V3C2N (space group Immm) (+1% biaxial strain in the (001) plane) was studied in MACE-MPA-0 (machine-learned potential) (remark: without LO-TO splitting), where its highest phonon wavenumber at q = 0 (without LO–TO splitting) equals 669 1/cm.

CaInCrF6 (space group P312) was studied in HSE06, where its direction-averaged hole mass m_h (harmonic mean) equals 2.268 mₑ and its maximum atom-resolved spin moment equals 2.589 μ_B.